We ran PBE+D3(BJ) on GaIn<sub>2</sub>BiSe<sub>6</sub> (space group R3) (+5.4% shear strain between [11-20] and [0001]) (remark: doubtful) and found that its hole conductivity effective mass (directional harmonic mean) is 0.579 mₑ.
We ran DFT-LDA on hexagonal diamond (carbon) (at 8 GPa) and found that its hole conductivity effective mass (directional harmonic mean) is 0.462 mₑ. Experimentally, C (diamond, Fd-3m) at ambient pressure has a hole mass of 1.1 m_e (300 K).